Simulation summary

Crystal	Symmetry	System	experimental value	Functional	Remark	Result
hexagonal La$_{2}$O$_{3}$	-	$\mathrm{Mn_{La}}$ defect, overall spin moment 4 μB when the defect charge is 0, 5 μB when it is -1	-	DD-r2SCAN	-	trap level E$_{t}$ − E$_{v}$ (1−/0) 2.60 eV; trap depth E$_{c}$ − E$_{t}$ (1−/0) 3.44 eV
GaN	-	$\mathrm{Cd_{Ga}}$ defect, most stable geometry for each charge state	GaN (P63mc): defect level above the valence band = 550 meV (for Cd, acceptor on Ga site, low concentration)	HSE	not checked against measurements	trap level E$_{t}$ − E$_{v}$ (1−/0) 0.52 eV; pressure dependence of the (0/-1) level above E$_{V}$, d(E$_{T}$ − E$_{V}$)/dP 0 meV/GPa; pressure coefficient of the energy separation from the (0/-1) level up to the CBM 39 meV/GPa
Se-for-In substitution in a freestanding monolayer of InSe	-	-	-	dielectric-dependent range-separated hybrid r2SCAN	such values missed their lab check	trap level E$_{t}$ − E$_{v}$ (2−/1−) 3.18 eV; trap depth E$_{c}$ − E$_{t}$ (2−/1−) 0.00 eV; ε(-1/-2) vs. vacuum -3.77 eV
intralayer S interstitial in free-standing monolayer Janus 2H-WSSe	-	-	-	r2SCAN+rVV10 with spin–orbit coupling	the same atoms are lower as another defect; such values missed their lab check	trap level E$_{t}$ − E$_{v}$ (1+/2+) -0.83 eV; trap depth E$_{c}$ − E$_{t}$ (1+/2+) 2.40 eV; ε(+2/+1) vs. vacuum -6.25 eV; trap level E$_{t}$ − E$_{v}$ (0/1+) 0.03 eV; trap depth E$_{c}$ − E$_{t}$ (0/1+) 1.55 eV; ε(+1/0) vs. vacuum -5.40 eV
bixbyite In$_{2}$O$_{3}$	-	$\mathrm{N_{i}}$ defect	-	r2SCAN with HSE06 band edges	a lower state may be missing; an unsure finite-size correction; the host's gap may be too narrow	trap level E$_{t}$ − E$_{v}$ (2+/3+) 0.90 eV; trap depth E$_{c}$ − E$_{t}$ (2+/3+) 1.71 eV
cubic SrTiO3	Pm-3m	interstitial Ru	-	r2SCAN with HSE06 band edges	a lower state may be missing; less sure for a partly filled d or f shell; the host's gap is unsure	trap level E$_{t}$ − E$_{v}$ (3+/4+) 0.90 eV; trap depth E$_{c}$ − E$_{t}$ (3+/4+) 2.43 eV; trap level E$_{t}$ − E$_{v}$ (1+/3+) 2.03 eV; trap depth E$_{c}$ − E$_{t}$ (1+/3+) 1.30 eV; trap level E$_{t}$ − E$_{v}$ (0/1+) 2.52 eV; trap depth E$_{c}$ − E$_{t}$ (0/1+) 0.82 eV
Ga interstitial in a-Al$_{2}$O$_{3}$	-	lowest-energy site per supercell, averaged over supercells	-	DD-PBE0 on r2SCAN geometries	not checked against measurements; a learned potential made the glass; charge or spin leaves the guest in some cells; an electronic state is unsure	trap level E$_{t}$ − E$_{v}$ (0/1+) 6.04 eV
Mn interstitial in a-SiO$_{2}$	-	lowest-energy site per supercell, averaged over supercells	-	PBEsol on r2SCAN geometries	not checked against measurements; a learned potential made the glass; inside a band	trap level E$_{t}$ − E$_{v}$ (2+/3+) -1.05 eV
magnesium atom replacing tungsten in a free-standing 2H-WS$_{2}$ monolayer	-	-	-	r2SCAN+rVV10 with spin–orbit coupling	such values missed their lab check	trap level E$_{t}$ − E$_{v}$ (2−/1−) 1.85 eV; trap depth E$_{c}$ − E$_{t}$ (2−/1−) -0.14 eV; ε(-1/-2) vs. vacuum -3.87 eV
alpha-quartz SiO$_{2}$	-	$\mathrm{N_{i}}$ defect, overall spin moment 1 μB when the defect charge is 0, 0 μB when it is -1	-	r²SCAN	this method missed its lab check	trap level E$_{t}$ − E$_{v}$ (1−/0) 3.98 eV; trap depth E$_{c}$ − E$_{t}$ (1−/0) 2.63 eV
4H-SiC	-	$\mathrm{Nb_{Si}}$ defect, at the k site of Si, total magnetic moment 1 μ_B for q = 0 and 2 μ_B for q = -1	-	DD-r2SCAN	-	trap level E$_{t}$ − E$_{v}$ (1−/0) 2.94 eV; trap depth E$_{c}$ − E$_{t}$ (1−/0) 0.56 eV
anatase TiO$_{2}$	-	$\mathrm{Pt_{i}}$ defect	-	DD-RSH-CAM	a lower state may be missing; spin-orbit coupling matters here, and is left out; less sure for a partly filled d or f shell; this method missed its lab check	trap level E$_{t}$ − E$_{v}$ (2+/4+) 2.37 eV; trap depth E$_{c}$ − E$_{t}$ (2+/4+) 2.29 eV
chromium interstitial embedded in the layer of an unsupported 2H-MoTe$_{2}$ monolayer	-	-	-	r2SCAN+rVV10	such values missed their lab check	trap level E$_{t}$ − E$_{v}$ (1−/0) 1.04 eV; trap depth E$_{c}$ − E$_{t}$ (1−/0) 0.13 eV; ε(0/-1) vs. vacuum -4.04 eV; trap level E$_{t}$ − E$_{v}$ (2−/1−) 1.86 eV; trap depth E$_{c}$ − E$_{t}$ (2−/1−) -0.68 eV; ε(-1/-2) vs. vacuum -3.22 eV
O interstitial in amorphous In-Ga-Zn-O (In:Ga:Zn = 3:2:1)	-	site relaxing to an O–O peroxide dimer in the 0 charge state, with neighbors Ga at 1.86 Å and In at 2.18 Å on one end, Ga at 2.16 Å and In at 2.17 Å on the other	-	HSE06 (relaxed in HSE06)	a learned potential made the glass; not checked against measurements, and a related check on crystals missed; one site in one model	trap level E$_{t}$ − E$_{v}$ (2−/0) 1.83 eV
wurtzite CdS	P63mc	C on S's site	-	HSE	-	trap level E$_{t}$ − E$_{v}$ (2+/3+) 0.43 eV; trap depth E$_{c}$ − E$_{t}$ (2+/3+) 1.79 eV; trap level E$_{t}$ − E$_{v}$ (0/2+) 0.89 eV; trap depth E$_{c}$ − E$_{t}$ (0/2+) 1.34 eV; trap level E$_{t}$ − E$_{v}$ (1−/0) 1.18 eV; trap depth E$_{c}$ − E$_{t}$ (1−/0) 1.05 eV
AlN	-	$\mathrm{Zn_{Al}}$ defect, overall spin moment 2 μB when the defect charge is +1, 1 μB when it is 0	-	HISS	this method missed its lab check	trap level E$_{t}$ − E$_{v}$ (0/1+) 0.42 eV; trap depth E$_{c}$ − E$_{t}$ (0/1+) 6.20 eV